## hexagonal close-packed nickel
GGA-PBEsol results
remark: without LO-TO splitting
highest phonon wavenumber at q = 0 (without LO–TO splitting): 306 cm-1

## InAl2Sb3 [P3m1]
PET-OMAD-S (machine-learned potential) results
remark: without LO-TO splitting
highest phonon wavenumber at q = 0 (without LO–TO splitting): 317 cm-1

## tetragonal Sr2TiNbO6 [P4/mmm]
GGA-PBEsol results
remark: without LO-TO splitting
highest phonon wavenumber at q = 0 (without LO–TO splitting): 748 cm-1

## RhAgCuIn [Pmmm]
SevenNet-0 (machine-learned potential) results
remark: without LO-TO splitting
highest phonon wavenumber at q = 0 (without LO–TO splitting): 187 cm-1